Calculated properties

* InGaZnO4 quenched into the amorphous state at 270 K ps⁻¹, O atom (bonded to 1 In and 3 Zn at 1.88 to 2.16 Å), sample 4, generated by quenching, no defect introduced: HSE06 on r2SCAN geometries (remark: such values missed their lab check; a learned potential made the glass) nuclear quadrupole coupling constant C_Q of ¹⁷O 2.49 MHz
* gas-phase dissociative ionization e⁻ + SiH2Et → SiH2 + C2H5⁺ + 2 e⁻: r2SCAN-D4//ωB97X-D3(BJ) (remark: not checked against measurements) reaction threshold energy from thermochemistry at 0 K 11.00 eV